Calculated properties

fluorinated m-HfO2(-111) with 18.3 F/nm², reaction Hf* + 4 F* + CH3OH(g) → Hf vacancy + HfF3(OCH3)(g) + HF(g) at a top Hf atom (originally bonded to 6 F; already out on the surface, 6.3 Å from its lattice site), rebuilt surface, 1.31 nm² simulation cell by HSE06-D3(BJ)//r2SCAN+rVV10 (remark: r2SCAN+rVV10 missed its lab check on which materials etch; the surface has many rebuilt forms, and lower ones may exist; the surface is metastable, as it has a lower form) -> overall energy of reaction per atom etched 2.78 eV
(-111) surface of HfF4, reaction Hf* + 4 F* + 2 HNMe2(g) → Hf vacancy + HfF2(NMe2)2(g) + 2 HF(g) at a top Hf atom (originally bonded to 6 F), 1.78 nm^2 surface supercell by RPBE//r2SCAN+rVV10 (remark: r2SCAN+rVV10 missed its lab check on which materials etch) -> overall energy of reaction per atom etched 3.60 eV